Simulation summary

compound  symmetry  system  functional  remark  result  experiment
Al2CS  P-4m2, No. 115  P_{C} center, substitution level 1/8  hybrid DFT (HSE06)  -  theoretical widest DOS gap near the Fermi level EF 1.239 eV; theoretical energy gap between occupied and unoccupied states 0.000 eV  -
davemaoite (CaSiO3)  Pm-3m, No. 221  -  DD-PBE0  -  theoretical widest DOS gap near the Fermi level EF 6.961 eV; theoretical energy gap between occupied and unoccupied states 6.961 eV  -
β-Bi2Ti4O11  -  vanadium replacing titanium (site 2 of 2), substitution level 1/8  DD-PBE0  doubtful  theoretical widest DOS gap near the Fermi level EF 2.282 eV  undoped Bi2Ti4O11 (monoclinic, C2/c): optical gap 3.24 eV (powder, UV-Vis diffuse reflectance)
spinel CdRh2O4  -  -  HSEsol  -  theoretical widest DOS gap near the Fermi level EF 2.651 eV; theoretical energy gap between occupied and unoccupied states 2.651 eV  -